Simulation summary

With a mean-field microkinetic model on r²SCAN+rVV10//rev-vdW-DF2 (worse than guessing on published processes), we obtain for thermal ALD of TiAl on Al-terminated γ-TiAl(110) using sequential pulses of TiF₄, Al(CH₃)₂Cl and H₂ (doses: 10 Pa for 2 s then 100 Pa for 10 s then 100 Pa for 10 s, with 5 s purges) (remark: this model missed its lab check; saturation is unsure, as dense layers rebuild the surface; the slab's lower magnetic state isn't used; no growth of TiAl, with solid TiC favoured; that may be false, as this functional puts deposition too far uphill) a net number of Al atoms deposited per unit area per cycle at 100 °C of 0.00 atoms/nm² and a net number of Ti atoms deposited per unit area per cycle at 100 °C of 0.00 atoms/nm².
Calculations on three-step thermal ALD of Ni₂Al₃ with Ni(CH₂CHCH₂)₂, Al(CH₃)₃ and H₂ pulses, in that order, on Al-terminated Ni₂Al₃(101̄1) (doses: 10 Pa for 2 s then 100 Pa for 10 s then 100 Pa for 10 s, with 5 s purges) with a mean-field microkinetic model on r²SCAN+rVV10//rev-vdW-DF2 (worse than guessing on published processes) (remark: this model missed its lab check; growth from the precursor alone may be false; the precursor already loosens a ligand as it lands; the model has no sink for the precursor's carbon, so any that stays limits growth; growth, off the film's composition, with solid C favoured; the co-reactant alone keeps depositing its own metal) yield a net number of Al atoms deposited per unit area per cycle at 300 °C of 0.73 atoms/nm² and a net number of Ni atoms deposited per unit area per cycle at 300 °C of 0.27 atoms/nm².